Calculations on perovskite-type SrTiO3 in which calcium replaces 4 of the strontium atoms in 8 formula units ((110)-oriented film, -2% biaxial epitaxial strain, one SQS supercell, Pm symmetry, a_pc ≤ b_pc) with PBEsol (remark: not checked against measurements; the perovskite cell's tilts and polarity may come from its cation order; for one orientation of the dopants) yield a mean bond angle at the anions that join octahedra of 159.7 degrees and a largest deviation of a cell angle from 90° of 2.0 degrees.